ordered Sn0.75Ge0.25O2 (No. 71), substitutional Sb impurity at the Sn site (site 2 of 2), 1 of 6 replaced / SevenNet-0 (machine-learned potential) / substitution energy E_sub: 1.17 eV
ordered Mg5Al1.5In0.5 (No. 8) / LDA (remark: doubtful: it includes the strain energy of another functional's geometry) / ΔE_mix vs. C2/m Mg5In2 and C2/m Mg5Al2: 0.419 meV atom⁻¹
Ru2NiAl3 (No. 65) / MACE-MPA-0 (machine-learned potential) / enthalpy of formation: -0.72 eV atom⁻¹
Pd (Fm-3m), (001) surface, 13.8 Å film / PBEsol / density of states within about 0.2 eV of the Fermi energy: 2.266 states/eV per atom